First-principles data

alpha-Al2O3 (space group R-3c), Mg on Al's site next to Zn on Al's site, charge 0, spin 1, about C1 symmetry, nucleus: Zn with 6 O at 1.92 to 2.24 Å, part of the defect, 2.24 Å from the atom with the most spin
functional: hybrid DFT (HSE06)
remark: the sign means little, as η is near 1
quadrupole coupling constant of ⁶⁷Zn: -16.6 MHz
asymmetry parameter η: 0.97

ZnO, sodium-copper pair (NaZn–CuZn), charge -1, spin 1/2, about Cs symmetry, nucleus: Zn with 4 O at 1.95 to 1.98 Å, 3.25 Å from the atom with the most spin, mean of 2 alike
functional: PBEsol on HSE06 geometries
quadrupole coupling constant of ⁶⁷Zn: 2.45 MHz
net spin within the atom's Voronoi cell: 0.000 electrons